SiH<sub>3</sub>OC(CH<sub>3</sub>)(CHC(CH<sub>3</sub>)(O)) on Ir(111)
functional: rev-vdW-DF2
remark: a lower, chelated state may have been missed
change in zero-point energy upon adsorption: -0.02 eV
net adsorbate charge (Bader partitioning of the electron density): -0.16 e
ΔΦ (after minus before adsorption) at one adsorbate per 1.03 nm²: -1.73 eV
highest harmonic wavenumber of the adsorbate: 3058 cm-1

low quartz (silicon(IV) oxide), Al–Al defect pair (Al<sub>Si</sub>–Al<sub>Si</sub>), charge -1, spin 1/2, about C1 symmetry, nucleus: Si with 4 O at 1.58 to 1.63 Å, 3.59 Å from the atom with the most spin
functional: HSE
remark: the isotropic part lacks core polarization
smallest-magnitude principal value of the ²⁹Si hyperfine tensor: 1.37 MHz
intermediate-magnitude principal value of the ²⁹Si hyperfine tensor: 2.45 MHz
²⁹Si principal hyperfine coupling constant of largest magnitude: 2.62 MHz

electron-induced cleavage of a free Rh(PF<sub>3</sub>)<sub>2</sub> molecule into neutral Rh(PF<sub>3</sub>), the PF<sub>3</sub>⁺ fragment ion and 2 outgoing electrons
functional: r²SCAN-D4//ωB97X-D3(BJ)
remark: not checked against measurements
thermochemical onset at 0 K: 12.84 eV

SiH<sub>3</sub> on amorphous Al<sub>2</sub>O<sub>3</sub> with 7.2 OH/nm², coverage 0.90 per nm², intact
functional: r²SCAN+rVV10
remark: one small patch, and a learned potential made the glass; the surface is metastable, as it has a lower form
surface distortion energy: 0.91 eV
deformation energy of the adsorbate: 0.00 eV
interaction energy (E<sub>int</sub>) of the distorted fragments, adsorbate and surface: -1.37 eV
dispersion component of the adsorption energy from the nonlocal correlation functional: -0.21 eV
change in zero-point energy upon adsorption: 0.15 eV
highest harmonic vibrational frequency of the adsorbate: 2262 cm-1

atomic Al(ads) on the Al/Rh-terminated (110) plane of CsCl-type RhAl, ideal cut
functional: RPBE
remark: not checked against measurements
ΔE<sub>f</sub>^eff vs. stoichiometric bulk at 300 °C: 0.79 eV

amorphous Ga-Zn mixed oxide with a molar Ga-to-Zn ratio of 1:5, O atom (bonded to 4 Zn; 3.17 Å from the defect) at interstitial H (charge -1; as a hydroxyl; nearest metals Zn at 2.4 Å, Zn at 2.4 Å, Zn at 2.6 Å, Zn at 2.6 Å and Zn at 3.3 Å)
functional: LAK on r²SCAN geometries
remark: such values missed their lab check; a learned potential made the glass; it may ionize in a larger cell; metals trap two of the electrons, and in HSE06 such forms are almost never as stable as charge +1; includes a lasting rearrangement of the glass
¹⁷O quadrupole coupling C_Q (eQV_zz/h): 2.76 MHz

rutile TiO<sub>2</sub> with 1 Ti replaced by Ba and 1 oxygen vacancy in a supercell of 16 formula units, lowest arrangement found, stress-free, space group P1
functional: r²SCAN+rVV10
remark: not checked against measurements; the rutile cell is partly reconstructed; the rutile cell can't hold a distortion that may lower it
effective co-ordination number of barium: 9.9
largest barium shift from the ideal position: 1.61 Å
largest oxygen shift from the ideal position: 0.31 Å

isolated slab of 6 cation layers cleaved from bulk rutile SnO<sub>2</sub> (P42/mnm) along the (101) plane, at -2% biaxial strain, bare
functional: PBEsol on r²SCAN+rVV10 geometries
remark: not checked against measurements
surface energy (mean of both faces, relative to the equally strained crystal): 1.49 J/m^2
energy relative to the bulk rutile (P42/mnm) phase without strain: 446.0 meV per cation
energy of the equally strained crystal that it was cut from relative to the bulk rutile (P42/mnm) phase without strain: 40.7 meV per cation
absolute vacuum-level difference between the two surfaces: 0.00 eV

surface step MoO<sub>2</sub>Br<sub>2</sub>* + SiH<sub>3</sub>* → MoO<sub>2</sub>Br* + SiH<sub>3</sub>Br* on the silicon-terminated (110) face of Mo<sub>3</sub>Si
functional: RPBE//rev-vdW-DF2
remark: close to its periodic image, so may depend on the cell's size; a lower path, on which other bonds change too, may exist
activation energy E<sub>a</sub> (reference: reactants adsorbed separately): 0.76 eV

c-elemental silicon, Re interstitial (Re<sub>i</sub>), charge -1, spin 1, about Td symmetry, nucleus: Si with 4 Si at 2.31 to 2.35 Å, 4.76 Å from the atom with the most spin, mean of 4 alike
functional: HSE
remark: sensitive to the k-mesh
net spin within the atom's Voronoi cell: 0.013 electrons
PAW-sphere s spin population of the atom: -0.002 electrons
spin-up minus spin-down p occupation in the atom's PAW sphere: -0.006 electrons
d contribution to the site's PAW-sphere spin magnetisation: 0.004 electrons

orthorhombic antipolar HfO<sub>2</sub> (space group No. 61, Pbca) containing calcium on 3.12% of its cation sites and charge-balancing oxygen vacancies on 1.56% of its O sites, clamped to the polar phase's (001) plane at -1% biaxial strain, in its own lowest orientation, one quasi-random Hf31CaO63 cell
functional: r²SCAN+rVV10
mean net Bader charge of Ca: 1.58 e
mean net Bader charge of Hf: 2.73 e
mean net Bader charge of O: -1.37 e

an O vacancy near the interface of amorphous SiO2 on amorphous InGaZnO4, 5.5 Å into the amorphous SiO2 from interface 1, total charge 0, reaction: Si-Si + H2 → Si-H + H-Si
functional: r²SCAN + transition-state theory with a kT/h prefactor
remark: one path at one site in one model; may include a change elsewhere in the stack; not checked against measurements
order of magnitude, log10(k/s⁻¹), of the forward rate with zero-point vibrational energy correction at 125 °C: -16.1
order of magnitude, log10(k/s⁻¹), of the forward rate with zero-point vibrational energy correction at 400 °C: -4.0
log10 k_−1 (k_−1 in s⁻¹, reverse step, ZPE-corrected) at 125 °C: -19.2
log10 k_−1 (k_−1 in s⁻¹, reverse step, ZPE-corrected) at 400 °C: -5.8

Ca2Pd2Cd [Immm], r2SCAN structure, axes a < b < c
functional: HSE06 + Boltzmann transport with a constant mean free path
remark: not checked against measurements
three-axis average of the transverse orbital MR at a field-mean free path product of 100 T nm: 1.4 %
three-axis average of the transverse orbital MR at a field-mean free path product of 1000 T nm: 33 %
longitudinal orbital magnetoresistance Δρ/ρ at Bℓ = 100 T nm, averaged over three axes: 0.71 %
longitudinal orbital magnetoresistance Δρ/ρ at Bℓ = 1000 T nm, averaged over three axes: 12 %

C-type (bixbyite) In<sub>2</sub>O<sub>3</sub>(111) without adsorbates, O atom (in ClMoO2; bonded to Mo, and to In of the surface; one of 2 alike) of the adsorbed product of the step MoO2Cl2 → MoO2Cl* + Cl*, coverage 0.56 per nm²
functional: HSE06 ΔSCF on r²SCAN+rVV10 geometries
remark: not checked against measurements; the product may have lower forms
ΔBE(O 1s) vs. O bonded to Mo in MoO<sub>2</sub>Cl<sub>2</sub>(g): -1.91 eV

gas-phase reaction MoF6 + Si(NH2)3 → MoF5 + SiF(NH2)3, second reactant: a molecular model of a K centre, which is a threefold Si with an unpaired electron; surface modeled: silicon nitride
functional: PBE0-D3(BJ)//ωB97X-D3(BJ)
remark: not checked against measurements; the pair has a much lower bound form, so the molecule may stay on the site instead
ΔH<sub>r</sub>(T = 298 K): -308.5 kJ mol⁻¹

BRh<sub>6</sub>Ti<sub>2</sub> [Fm-3m, no. 225], r2SCAN structure
functional: r²SCAN + spin-orbit coupling + Boltzmann transport with a constant mean free path
remark: the same calculation in r2SCAN missed its lab check
ordinary low-field Hall coefficient R<sub>H</sub> at 295 K (negative for electrons): 0.136 ×10⁻¹⁰ m³/C

SiHI<sub>3</sub>_ads → SiHI<sub>2</sub>_ads + I_ads step on the Ru/Si-terminated surface of CsCl-type RuSi(110)
functional: harmonic transition-state theory on RPBE//rev-vdW-DF2
remark: it probably has a faster way to split; DFT didn't follow the whole path; the reactant is unbound in this method, so this means little
log₁₀ of the forward rate constant k<sub>f</sub> (s⁻¹) at 200 °C: 10.1
log₁₀ of the forward rate constant k<sub>f</sub> (s⁻¹) at 300 °C: 10.5
log₁₀ of the forward rate constant k<sub>f</sub> (s⁻¹) at 400 °C: 10.8

reaction acac* → CH3C(O)CHC(CH2)O* + H* on Sc/Si-terminated ScSi(010) (axes c < a < b), acac: acetylacetonate
functional: r²SCAN+rVV10//rev-vdW-DF2
remark: not checked against measurements; the program warned about an electronic state
energy of reaction with all species adsorbed separately: -0.55 eV

F⁻-induced Si–C bond scission in SiF<sub>3</sub>–CH<sub>3</sub> (low-k SiCOH cluster model) in aqueous solution, 2 further explicit waters, etchant at 1 mol/L, associative path
functional: r²SCAN-D4/SMD//B3LYP-D4
remark: this method missed its lab check; the change with temperature is unreliable
decadic logarithm of the Eyring–Polanyi rate per bond in s⁻¹ at 80 °C with etchant at 1 mol dm⁻³: -4.5

gas-phase dissociation CH2Ph → C7H6 (SMILES [CH]c1ccccc1) + H, parent molecule: benzyl radical
functional: r²SCAN-D4//ωB97X-D3(BJ)
remark: not checked against measurements; a ground state's spin is unsure
bond dissociation energy (BDE) at 0 K: 4.55 eV

amorphous In-Ga-Zn-O (In:Ga:Zn = 1:3:2), O atom (neighbours Ga at 1.86 Å (which has 4 O), Ga at 1.88 Å (4 O), Zn at 1.95 Å (4 O); 2.41 Å from the defect) at an O vacancy holding one H (charge +1; as H on metal; the missing O was bonded to 2 In, 1 Ga and 1 Zn; nearest metals In at 2.1 Å, In at 2.2 Å, Ga at 2.2 Å, Zn at 2.6 Å and Zn at 3.6 Å)
functional: HSE06 on r²SCAN geometries
remark: such values missed their lab check; a learned potential made the glass
¹⁷O quadrupole coupling C_Q (eQV_zz/h): 5.69 MHz
quadrupolar asymmetry: 0.28

gas-phase reaction Sn(SiCl3)Cl3 → SnCl3 + SiCl3
functional: a collision-limit estimate on ωB97M(2)//PBE0-D3(BJ)
remark: not checked against measurements
upper bound on log10(k∞/s⁻¹) at 200 °C: -9.2
upper bound on log10(k∞/s⁻¹) at 300 °C: -4.2
upper bound on log10(k∞/s⁻¹) at 400 °C: -0.6

amorphous In-Ga mixed oxide with a molar In-to-Ga ratio of 1:1, In atom (bonded to 5 O; 3.89 Å from the defect) at an O vacancy holding one H (charge +1; as H on metal; the missing O was bonded to 2 In and 1 Ga; nearest metals In at 1.8 Å, In at 2.0 Å, Ga at 2.8 Å, In at 3.6 Å and Ga at 3.7 Å)
functional: r²SCAN
remark: such values missed their lab check, which had only other elements; a learned potential made the glass; includes a lasting rearrangement of the glass; the sign means little, as η is near 1
C_Q(¹¹⁵In): 214 MHz
quadrupolar asymmetry: 0.93

gaseous Cl2, name: chlorine
functional: CCSD(T)//ωB97X-D3(BJ)
vertical IP: 11.49 eV
adiabatic ionisation potential (AIP): 11.42 eV
adiabatic electron affinity (AEA): 2.39 eV

amorphous InGaZnO<sub>4</sub> (a-InGaZnO<sub>4</sub>), Ga atom (bonded to 4 O; 3.72 Å from the defect) at an O vacancy holding one H (charge +1; as H on metal; the missing O was bonded to 1 Ga and 2 Zn; nearest metals Zn at 1.8 Å, Zn at 2.6 Å, Ga at 3.5 Å, Zn at 3.6 Å and Zn at 3.6 Å)
functional: r²SCAN
remark: such values missed their lab check; a learned potential made the glass; includes a lasting rearrangement of the glass; the sign means little, as η is near 1
⁷¹Ga QCC (C_Q): -6.2 MHz
quadrupolar asymmetry: 0.92

Si-terminated fluorite NiSi2(111) / about 10 Å of melt-quenched TiN / Si-terminated fluorite NiSi2(111) junction, mean of 3 small samples, listed from the bottom up, close-packed rows parallel, the two leads twinned
functional: r²SCAN
remark: this method missed its lab check; a learned potential made the glass
rigid-separation work at the weakest cleavage plane: 2.43 J/m^2
relaxed W<sub>sep</sub> at the weakest rigid cut: 2.13 J/m^2

orthorhombic antipolar HfO<sub>2</sub> (space group No. 61, Pbca) containing cobalt on 6.25% of its cation sites and charge-balancing oxygen vacancies on 3.12% of its O sites, stress-free, one quasi-random Hf30Co2O62 cell
functional: r²SCAN+rVV10
ECN(Co): 5.7
mean Co bond length: 2.132 Å
ECN(Hf): 6.7
mean Hf bond length: 2.125 Å
ECN(O): 3.4
mean O bond length: 2.125 Å

EI fragmentation pathway CoF + e⁻ → Co⁺ + F + 2e⁻ (gas phase)
functional: CCSD(T)//ωB97X-D3(BJ)
remark: not checked against measurements; a ground state's spin is unsure
thermochemical onset at 0 K: 12.22 eV

amorphous In-Ga-Zn-O (In:Ga:Zn = 3:2:1), O atom (bonded to 2 In and 1 Ga; 2.70 Å from the defect) at an O vacancy (charge 0; the missing O was bonded to 2 In and 1 Ga; nearest metals In at 1.8 Å, In at 2.3 Å, Ga at 2.6 Å, Ga at 3.0 Å and Ga at 3.3 Å)
functional: HSE06 on r²SCAN geometries
remark: such values missed their lab check; a learned potential made the glass; it may ionize in a larger cell
¹⁷O quadrupole coupling C_Q (eQV_zz/h): 6.80 MHz

gas-phase abstraction Rh(acac)(cod) + H → Rh(cyclo[CH2CH2CHCHCH2CHCHCH])(acac) + H2, acac: acetylacetonate, cod: 1,5-cyclooctadiene
functional: ωB97X-D3(BJ)
internuclear separation of the reacting C–H bond in the first reactant: 1.11 Å
BO_Mayer(C–H) of the reacting bond in reactant 1: 0.94
Hirshfeld charge q_Rh in reactant 1: 0.34 e
Hirshfeld partial charge on C at the reaction center of the first reactant: -0.07 e

gas-phase reaction SiMe3(OMe) → SiHMe3 + HCHO
functional: transition-state theory on ωB97M(2)//PBE0-D3(BJ)
remark: not checked against measurements
log10 of the high-pressure-limit rate constant in s⁻¹ at 200 °C: -22.5
log10 of the high-pressure-limit rate constant in s⁻¹ at 300 °C: -16.4
log10 of the high-pressure-limit rate constant in s⁻¹ at 400 °C: -12.0

HfO<sub>2</sub> (hafnium(IV) oxide) [Pca2<sub>1</sub>, no. 29], C replacing O (C<sub>O</sub>), in its lowest form at each charge
functional: HSE
remark: the supercell may bias an open shell's anisotropy; it may have changed its form; not checked against measurements
(+1/-1) charge transition level above the VBM at -2% biaxial strain in the (001) plane: 2.863 eV